DFT results

Calculations on PtVTe<sub>4</sub> in P-3m1, no. 164 with rSCAN yield a net spin moment of 0.29 Bohr magnetons per atom.
Calculations on W<sub>10</sub>MoNb in P-1, no. 2 with DFT-LDA yield a density of states N(E) averaged over approximately E<sub>F</sub> ± 0.4 eV of 0.465 states/eV per atom.
With GGA-PBEsol, we obtain for SrCd4Se2S3 in Immm (remark: doubtful: the gap is so narrow that the bands may be inverted) a m<sub>h</sub>* (harmonic average over directions) of 0.441 m0.
Calculations on SnPtY in P6<sub>3</sub>mc, no. 186 with DFT-LDA yield a density of states N(E) averaged over approximately E<sub>F</sub> ± 0.2 eV of 0.605 states/eV per atom.
With r²SCAN, we obtain for Cu<sub>2</sub>SiS<sub>3</sub> in Cmc2<sub>1</sub>, no. 36 (under biaxial strain of +2.25% in the (010) plane, other dimensions fixed) an average nearest-neighbor distance ⟨d<sub>NN</sub>⟩ of 2.195 angstrom, a shortest Cu–neighbor distance in the first coordination shell of 2.305 angstrom and a distance from Cu to its farthest first-shell neighbor of 2.356 angstrom.
Calculations on CuPt<sub>2</sub>Co in Pmmm, no. 47 with OFR2 yield a net spin moment of 0.64 Bohr magnetons per atom.
Calculations on Al<sub>4</sub>In<sub>2</sub>As<sub>3</sub>PSb<sub>2</sub> in C2, no. 5 with optB88-vdW yield a calculated energy gap of 0.47 eV.
Calculations on Al<sub>6</sub>LuY in P-6m2, no. 187 with GGA-PBEsol yield a bulk modulus B<sub>0</sub> of 78 GPa.